DFT results

Within r2SCAN, orthorhombic Sc6CuZn5 (Cmmm, no. 65) is found to have a first-neighbor distance r(Sc–Cu) of 2.83 Å and a first-neighbor distance r(Sc–Zn) of 2.86 Å.

Within r2SCAN+rVV10, rhombohedral Na2LiLaCl6 (R3, no. 146) is found to have a first-neighbor distance r(Li–Cl) of 2.56 Å, a first-neighbor distance r(Na–Cl) of 2.70 Å and a first-neighbor distance r(La–Cl) of 2.76 Å.

cubic MgAgAuGa (F-43m, no. 216) was studied in r2SCAN, where its first-neighbor distance r(Ag–Ga) equals 2.80 Å, its first-neighbor distance r(Mg–Ag) equals 2.80 Å and its first-neighbor distance r(Mg–Au) equals 2.80 Å.

Hf2Te3Se (P-3m1) was studied in r2SCAN+rVV10, where its first-neighbor distance r(Hf–Se) equals 2.69 Å and its first-neighbor distance r(Hf–Te) equals 2.88 Å.